| Formula | Symmetry | System | Method | Minimum direct G0W0 band gap (r2SCAN starting point) [eV] | Offset of the smallest direct gap above the band gap in G0W0 starting from r2SCAN [eV] |
|---|---|---|---|---|---|
| In3Te4Cl | Cm | start: r²SCAN | G0W0 from r2SCAN | 1.61 | 0.07 |
| ZnGeAsP | I2_12_12_1 | start: r²SCAN | G0W0 from r2SCAN | 1.66 | 0.00 |
| Zr3I2Br4 | Cm | start: r²SCAN | G0W0 from r2SCAN | 1.63 | 0.54 |
| SnB2O3F2 | P31m | - | G0W0 from r2SCAN | 7.49 | 0.21 |